DFT-PBE predicts that Al2Ga2Ce (100) (I4/mmm) (4.2 Å slab) has a surface energy of 1.02 J/m².